Computed values

1. GaN(0001) with every outermost Ga singly capped (OH:H₂O = 3:1), after adsorptive uptake of 7.6 HF nm⁻², lateral cell area of 1.05 nm²: r2SCAN+rVV10 (remark: a rebuilt layer, which a real surface needn't reach; from a provisional projection; the polar slab has an unscreened field; the starting surface has a lower form) ICOHP(H-N), mean for added H bonded to 1 N -9.10 eV, ICOBI-derived mean bond order of H–N bonds formed by added H having 1 N in the first coordination shell 0.83